A neutral vacancy on the Au sublattice in tetragonal YRhAu2 [P4/mmm] (32-atom cell, from the pure elements) was studied in r²SCAN (remark: doubtful), where its defect formation energy equals 1.26 eV.
Within r²SCAN, a neutral Y self-interstitial in monoclinic Y2CuSe [P21/m] (32-atom cell) is found to have a maximum atomic displacement in the host lattice of 1.288 Å.
RhAuGa3 [C2/m] was studied in r²SCAN, where its minimum interatomic distance equals 2.483 Å.
A neutral vacancy on the Zr sublattice (site 3 of 4) in monoclinic Hf4Zr4CN7 [Cm] (48-atom cell) was studied in HSE, where its DOS near EF (about ±0.4 eV) equals 0.207 states/eV per atom.